Simulation summary

formula; symmetry; theory; remark; formation energy [eV/atom]; expt.
Al4As2NP; #160; PET-OMat-S (machine-learned potential); -; -0.47; -
K5P3Sr2; #69; PBE+D3(BJ); doubtful: it includes the strain energy of another functional's geometry; -0.53; -
GaAl3S6; R3; PBE; -; -0.89; -
BaGdBr5; C2/c; PBE+U; -; -2.38; -
Ba2O6SbTa; #123; MACE-MPA-0 (machine-learned potential); -; -2.62; -
GeNi3PtSi3; #6; LDA; doubtful: it includes the strain energy of another functional's geometry; -0.54; -
GePt4Si; #187; PET-OMat-S (machine-learned potential); -; -0.35; -
GeS (germanium monosulfide); #72; PET-MAD-S 1.6 (machine-learned potential); doubtful: it includes the strain energy of another functional's geometry; -0.18; GeS (orthorhombic, Pnma): formation enthalpy -69 kJ/mol
CoCuNi2; #10; PBE; doubtful: it includes the strain energy of another functional's geometry; 0.09; -
Mg3Sb2 (magnesium antimonide); #224; PET-OMAD-S (machine-learned potential); -; -0.25; Mg3Sb2 (P-3m1): formation enthalpy -300.1 kJ/mol
InN3Sc2; #139; PBE; -; -1.19; -
BaSnF6; P2/m; r2SCAN; -; -3.00; -